First-principles data

[GW (G0W0 from r²SCAN)] K2MnCl4Br2 [I4/mmm], Re substituting for Mn, 1 in 4: calculated E_gap (HOMO-LUMO) = 2.216 eV
[optB86b-vdW+U] NiCO5 [P1] (remark: doubtful: the run may have ended in a false, metastable or unconverged electronic or spin state): largest single-site spin moment (m_max) = 1.615 μ_B
[PBE0] HfCl2Br2 [P2/c], Se incorporated on the Br sublattice (Se_{Br}), 1 out of 12 (remark: doubtful): calculated widest band gap in the vicinity of the Fermi level = 2.407 eV
[DFT (PBEsol)] LiMgLa2Au4Zn4 [C2/m]: polycrystalline longitudinal elastic wave velocity vl = 3.079 km s⁻¹, shear sound speed (polycrystalline) = 1.387 km s⁻¹, θD from the mean sound velocity = 173.1 K
[HISS] V2Ru3Ge2 [R3m], (11-20)-oriented surface, 8.3 Å thick layer (remark: doubtful): calculated smallest valence-to-conduction band gap at the same k-point = 0.322 eV
[DFT (PBEsol)] ScCr2Te4 [C2/m], (001) surface, 6.1 Å film: vacuum work function = 5.0 eV
[DFT (PBEsol)] AuCu3In [C2/c], Pb incorporated on the In sublattice (Pb_{In}), 1 out of 6: energy of substitution = 1.0 eV
[HSE06 hybrid DFT] TiMoMn4 [F-43m], Sc substituting for Ti, 1 in 4: energy of substitution = 0.7 eV